DFT results

α-cristobalite SiO₂(101) terminated by 4.9 non-geminal single silanol groups per nm², reaction O-SiMe3* + Hf(NEtMe)4 → O-Hf(NEtMe)3* + SiMe3(NEtMe) (inhibitor's displacement; following O-H* + SiMe3(NMe2) → O-SiMe3* + HNMe2; the grafted Si is bonded to one O of the surface), A = 1.63 nm² per surface cell | r²SCAN+rVV10 (remark: not checked against measurements; other bonds change too) | energy of the separated products relative to the separated reactants: -1.89 eV | energy of reaction from isolated reactants to adsorbed products, before any product desorbs: -0.86 eV
gaseous CClBr2I, name: dibromochloroiodomethane | ωB97X-D3(BJ) | bond angle ∠(Cl–C–I): 110 °
NiAs-type RhBi (space group #194), r2SCAN-optimized geometry | DFT (PBEsol) (remark: the lattice has imaginary phonons at 295 K in one or more functionals) | Sharvin conductance per unit area through the (0001) plane: 0.781 ×10¹⁵ S/m² | Sharvin conductance per unit area through the (10-10) plane: 0.875 ×10¹⁵ S/m² | Sharvin conductance per unit area through the (11-20) plane: 0.866 ×10¹⁵ S/m² | Sharvin conductance per unit area through the (10-11) plane: 0.826 ×10¹⁵ S/m²
H-covered Si(001)-2×1, reaction SiH4(g) + H* → SiH3* + H2(g) (exchange with a surface group; the molecule's Si atom gives one of its own H atoms to the leaving group, and takes the surface's) at a surface Si atom, 2.36 nm² cell | RPBE//r²SCAN+rVV10 (remark: not checked against measurements) | adsorption energy before reaction, E(adsorbed) − E(separated): 0.18 eV | energy of the separated products relative to the separated reactants: 0.02 eV | energy of reaction from isolated reactants to adsorbed products, before any product desorbs: 0.09 eV | desorption energy E_des (gaseous product): -0.07 eV